| Formula | System | Method | Remark | Result |
|---|---|---|---|---|
| reaction Me-amd* → CH3NC(CH3)NCH2* + H* on Ru(10-15) precovered with 23.6 B per nm² | 1.35 nm² cell, Me-amd: N,N'-dimethylacetamidinate | harmonic transition-state theory on rev-vdW-DF2 | this method missed its lab check on clean surfaces' barriers; the surface itself rearranges; the layer rearranges into a higher form than its reference, and a lower one may exist; the barrier may be far too high, as the path may not begin at the reactant's lowest pose; the search may have missed a lower arrangement of the layer; the barrier may be too low, as DFT didn't follow the whole path | decadic logarithm of the forward rate coefficient in s⁻¹ at 200 °C 0.2; decadic logarithm of the forward rate coefficient in s⁻¹ at 300 °C 2.3; decadic logarithm of the forward rate coefficient in s⁻¹ at 400 °C 3.8 |
| MoSi2(110) surface step SiBrI2(a) → SiI2(a) + Br(a) (tetragonal phase, Mo/Si-terminated) | - | harmonic transition-state theory on RPBE//rev-vdW-DF2 | - | decadic logarithm of the forward rate coefficient in s⁻¹ at 200 °C 9.2; decadic logarithm of the forward rate coefficient in s⁻¹ at 300 °C 9.8; decadic logarithm of the forward rate coefficient in s⁻¹ at 400 °C 10.1; log10 of the reverse rate constant in s⁻¹ at 300 °C, per site at unit coverages 9.9 |
| elementary step CH3N(C)CHCNC* + * → CH3N(C)CHC* + CN* on Co(0001) | - | harmonic transition-state theory on RPBE//rev-vdW-DF2 | - | decadic logarithm of the forward rate coefficient in s⁻¹ at 200 °C 7.3; decadic logarithm of the forward rate coefficient in s⁻¹ at 300 °C 8.3; decadic logarithm of the forward rate coefficient in s⁻¹ at 400 °C 9.1; log10 of the reverse rate constant in s⁻¹ at 300 °C, per site at unit coverages 5.1 |
| reaction N2H4* → NH2NH* + H* on Rh(111) precovered with 1.3 hfac per nm² | 1.57 nm² cell, hfac: hexafluoroacetylacetonate | harmonic transition-state theory on r²SCAN+rVV10//rev-vdW-DF2 | the same calculation in rev-vdW-DF2 missed its lab check on clean surfaces' barriers; the slab's lower magnetic state isn't used | decadic logarithm of the forward rate coefficient in s⁻¹ at 200 °C 3.2; decadic logarithm of the forward rate coefficient in s⁻¹ at 300 °C 5.0; decadic logarithm of the forward rate coefficient in s⁻¹ at 400 °C 6.3; log10 of the reverse rate constant in s⁻¹ at 300 °C, per site at unit coverages 2.3 |
| elementary step SiH2Cl2(ads) → SiH2Cl(ads) + Cl(ads) on CO-precovered (5.7 nm⁻²) δ-Ni2Si(100) with Ni termination, indexed in the b < a < c setting | periodic surface cell of 1.05 square nanometres | harmonic transition-state theory on RPBE//rev-vdW-DF2 | the layer rearranges into a higher form than its reference, and a lower one may exist; an adsorbed state may be short-lived; the barrier may be too high, as the path starts above the reactants' lowest state; the saddle has no imaginary mode on a rigid slab; the barrier may be too low, as DFT didn't follow the whole path | decadic logarithm of the forward rate coefficient in s⁻¹ at 200 °C 0.3; decadic logarithm of the forward rate coefficient in s⁻¹ at 300 °C 2.4; decadic logarithm of the forward rate coefficient in s⁻¹ at 400 °C 4.0 |
| reaction Ru(chd)* → Ru* + chd* on Al/Ru-terminated RuAl(110) | chd: 1,3-cyclohexadiene | harmonic transition-state theory on r²SCAN+rVV10//rev-vdW-DF2 | the same calculation in rev-vdW-DF2 missed its lab check on barriers; the slab's lower magnetic state isn't used | decadic logarithm of the forward rate coefficient in s⁻¹ at 200 °C 2.3; decadic logarithm of the forward rate coefficient in s⁻¹ at 300 °C 4.0; decadic logarithm of the forward rate coefficient in s⁻¹ at 400 °C 5.2; log10 of the reverse rate constant in s⁻¹ at 300 °C, per site at unit coverages 7.1 |
| CCCH2CH2CH(O)CO(ads) → CCCH2CH2CH(C)O(ads) + O(ads) on the Ir(100) surface | - | harmonic transition-state theory on rev-vdW-DF2 | this method missed its lab check on barriers | decadic logarithm of the forward rate coefficient in s⁻¹ at 200 °C 0.2; decadic logarithm of the forward rate coefficient in s⁻¹ at 300 °C 2.3; decadic logarithm of the forward rate coefficient in s⁻¹ at 400 °C 3.8; log10 of the reverse rate constant in s⁻¹ at 300 °C, per site at unit coverages 2.6 |
| the reaction CH3CHCH2* → CH3CHCH* + H* on Al/Cu-terminated θ-CuAl2(101) | - | harmonic transition-state theory on optB88-vdW//rev-vdW-DF2 | the same calculation in rev-vdW-DF2 missed its lab check on barriers | decadic logarithm of the forward rate coefficient in s⁻¹ at 200 °C 2.6; decadic logarithm of the forward rate coefficient in s⁻¹ at 300 °C 4.4; decadic logarithm of the forward rate coefficient in s⁻¹ at 400 °C 5.7; log10 of the reverse rate constant in s⁻¹ at 300 °C, per site at unit coverages 1.9; log10 of the probability of reaction per surface impingement from the gas at 300 °C -9.0 |